Calculated properties

orthorhombic MgZn2Ga (Cmcm); r2SCAN; density of states at the Fermi level 0.18 per eV per atom
monoclinic Zr3Pd4Cu2 (C2/m); r2SCAN; density of states at the Fermi level 0.40 per eV per atom
orthorhombic LiCrUSe4 (Imma); r2SCAN; density of states at the Fermi level 0.031 per eV per atom
YMnCoB2 (I-4m2); r2SCAN; density of states at the Fermi level 0.35 per eV per atom
orthorhombic Nb12IrPt3 (Pmmm); r2SCAN; density of states at the Fermi level 1.07 per eV per atom
cubic ScTaFeRu (F-43m); r2SCAN; density of states at the Fermi level 0.25 per eV per atom
orthorhombic Ca3Ni2Si7 (Cmmm); r2SCAN; density of states at the Fermi level 0.44 per eV per atom
orthorhombic Ti5Rh2In4 (Pbam); r2SCAN; density of states at the Fermi level 0.48 per eV per atom
SrMgCu4 (F-43m); r2SCAN; density of states at the Fermi level 0.68 per eV per atom
Zr2Ni2Pd2InAl (P-4m2); r2SCAN; density of states at the Fermi level 0.69 per eV per atom
hexagonal Cu3Ag (P6_3/mmc); r2SCAN; density of states at the Fermi level 0.32 per eV per atom
Cs4Tl2O (R-3m); r2SCAN; density of states at the Fermi level 0.36 per eV per atom